First-principles data

formula & method & Fermi contact hyperfine coupling a of ¹³C at C1 [MHz] \\
\hline
NV⁻ in diamond at (−1.8, −1.8, −1.8)% strain, 1.4% ¹³C & r2SCAN with core polarisation & 156 \\